Q: What does DFT (PBEsol) give for Ru<sub>4</sub>Pd<sub>2</sub>Ag<sub>7</sub>Zn<sub>2</sub>Ge<sub>2</sub>Si in P4/mmm?
A: The phonon-limited resistivity at 300 K along the best direction is 5.74 μΩ cm, the ratio of the highest to the lowest resistivity by direction is 12.13, the phonon-limited resistivity at 77 K by Ziman's formula is 1.40 μΩ cm, the rise of the phonon-limited resistivity with temperature at 300 K is 0.358 % per K, the Drude lifetime of the electrons at 300 K is 19.8 fs and the plasma energy in PBEsol is 5.46 eV.

Task: estimate the r2SCAN+D4 result for selenium monosulfide in P3<sub>2</sub>21.
Answer: bulk modulus 16 GPa

Q: What does DFT (r2SCAN) give for Tl<sub>2</sub>Si<sub>2</sub>O<sub>5</sub> in R32?
A: The volume is 18 Å³/atom.

Q: What does r2SCAN+D4 give for PaAsTe in P4/nmm?
A: The largest atomic moment is 0.76 μB, the magnetisation is 0.00 T, the size of the spin polarisation at Fermi level is 0.00 % and the lead of parallel spins over the best other order is -4.2 meV per magnetic atom.

Q: What does r2SCAN+rVV10 give for Bi<sub>6</sub>CdTe<sub>4</sub> in P-3m1?
A: The volume is 34 Å³/atom.

Task: estimate the DFT (r2SCAN) result for the (010) surface of CsRbIr2Ta2O12 in Imm2.
Answer: surface energy 0.9 J/m2

Task: estimate the r2SCAN+U result for ZnNiPt<sub>2</sub>O<sub>6</sub> in Cmmm.
Answer: net moment 0.0 μB/atom

Q: What does DFT (r2SCAN) give for CaRuAl4As2 in R-3m?
A: The energy of formation is -0.7 eV/atom.

Q: What does DFT (r2SCAN) give for the (041) face of Pd<sub>5</sub>Al<sub>3</sub> in Pbam?
A: The surface energy is 1.5 J/m2.

Task: estimate the HSE06, without spin-orbit coupling result for silicon disulfide in Pna2<sub>1</sub> (wavelength: 248, thickness: 2000, diameter: 50, bias: 3, gap: HSE06, bands: semilocal).
Answer: computed band gap in the photodiode 4.20 eV

Q: What does DFT (r2SCAN) give for the (100) surface of Nd3Au3As4 in I-43d (remark: perhaps lowered by a distortion)?
A: The surface energy is 1.0 J/m2.

Q: What does DFT (r2SCAN) give for the (101) face of tricalcium diborate in Pnnm?
A: The surface energy is 0.8 J/m2.

Task: estimate the DFT (r2SCAN) result for AgCuIn<sub>2</sub>S<sub>4</sub> in R3m.
Answer: energy of formation -0.5 eV/atom

Q: What does DFT (r2SCAN) give for the (015) face of HfTa<sub>2</sub>ReOsB<sub>2</sub> in Amm2?
A: The surface energy is 3.3 J/m2.

Task: estimate the DFT (r2SCAN) result for Cs<sub>7</sub>B<sub>12</sub>H<sub>12</sub> in Pm-3.
Answer: computed band gap 0.0 eV

Q: What does hybrid DFT (HSE06) give for Ta<sub>4</sub>W<sub>7</sub>O<sub>31</sub> in Cm?
A: The computed least direct gap is 3.26 eV.

Task: estimate the DFT (r2SCAN) result for the (101) face of Fe<sub>3</sub>Ni<sub>3</sub>B<sub>2</sub> in P2<sub>1</sub>.
Answer: work function 4.6 eV

Task: estimate the DFT (r2SCAN) result for KBaTiNbO<sub>6</sub> in Pm (remark: without LO-TO splitting).
Answer: top optical phonon 846 cm-1

Q: What does hybrid DFT (HSE06) give for CaMnSiS4 in Ama2?
A: The highest vibration at Γ, without the longitudinal shift, in HSE06 is 557 cm⁻¹.

Task: estimate the Boltzmann equation in r2SCAN, with Cu's mass set to 197 result for 3R-LaCuO<sub>2</sub> (temperature: 300, mass of: Cu, mass: 197.0).
Answer: mean lattice thermal conductivity at 300 K by the Boltzmann equation in r2SCAN, with one element's mass changed 11.03 W/(m K), lattice thermal conductivity in its best direction at 300 K by the Boltzmann equation in r2SCAN, with one element's mass changed 15.17 W/(m K), lattice thermal conductivity in its worst direction at 300 K by the Boltzmann equation in r2SCAN, with one element's mass changed 8.96 W/(m K), ratio of the best direction's lattice thermal conductivity to the worst's at 300 K by the Boltzmann equation in r2SCAN, with one element's mass changed 1.69, mean lattice thermal conductivity with one isotope of each element at 300 K by the Boltzmann equation in r2SCAN, with one element's mass changed 11.24 W/(m K) and mean width of the phonons, as a share of their frequency, at 300 K by the Boltzmann equation in r2SCAN, with one element's mass changed 2.73 %

Task: estimate the DFT (r2SCAN) result for Nd<sub>2</sub>Zr<sub>3</sub>O<sub>9</sub> in P-1.
Answer: density 6.29 g/cm³ and energy above competing phases 7 meV/atom

Task: estimate the r2SCAN, with a core hole result for Li<sub>4</sub>B<sub>3</sub>C<sub>5</sub> in Pmm2 (element: C).
Answer: mean C 1s binding energy with a core hole 283.75 eV and range of the C 1s binding energies over the sites 2.13 eV

Task: estimate the hybrid DFT (HSE06) result for AlSi<sub>4</sub>C<sub>4</sub>N in R3m.
Answer: computed least direct gap 4.64 eV

Task: estimate the DFT (r2SCAN) result for germanium arsenide in Fm-3m.
Answer: energy of formation 0.2 eV/atom

Task: estimate the DFT (r2SCAN) result for Rb2ZnAlAs2Br in Cmme.
Answer: computed band gap 1.2 eV

Task: estimate the hybrid DFT (HSE06) result for SrCr<sub>2</sub>O<sub>4</sub> in Pnma.
Answer: computed band gap 4.5 eV

Task: estimate the DFT (r2SCAN) result for TlAu<sub>3</sub>S<sub>2</sub> in Ima2.
Answer: bulk modulus 34 GPa

Q: What does DFT (r2SCAN) give for Sn<sub>4</sub>As<sub>3</sub>Se in I4/mmm?
A: The bulk modulus is 66 GPa.

Task: estimate the Boltzmann equation in the hybrid HSE06 result for ordered Ga<sub>0.25</sub>Al<sub>0.75</sub>N in P-4m2 (temperature: 300, grain: 20).
Answer: mean lattice thermal conductivity at 300 K by the Boltzmann equation in HSE06 129.12 W/(m K), lattice thermal conductivity in its worst direction at 300 K by the Boltzmann equation in HSE06 81.01 W/(m K), ratio of the best direction's lattice thermal conductivity to the worst's at 300 K by the Boltzmann equation in HSE06 1.89, mean width of the phonons, as a share of their frequency, at 300 K by the Boltzmann equation in HSE06 0.20 %, share of the lattice thermal conductivity that is tunnelling between modes at 300 K by the Boltzmann equation in HSE06 0.00 % and mean lattice thermal conductivity in HSE06 at 300 K in grains of 20 nm 19.5 W/(m K)

Task: estimate the r2SCAN+U result for ordered K<sub>1.875</sub>Na<sub>0.125</sub>NiO<sub>2</sub> in P4/mmm.
Answer: volume 19 Å³/atom

Q: What does DFT (r2SCAN) give for the (021) surface of MgZnSi in Cmmm (remark: perhaps lowered by a distortion)?
A: The surface energy is 0.4 J/m2.

Task: estimate the r2SCAN+rVV10 result for Cu3VSeS3 in Pmn21.
Answer: lattice thermal conductivity in its best direction at 300 K by the Boltzmann equation in r2SCAN 3.86 W/(m K) and share of the lattice thermal conductivity in r2SCAN with dispersion forces at 300 K that is left in grains of 50 nm 44 %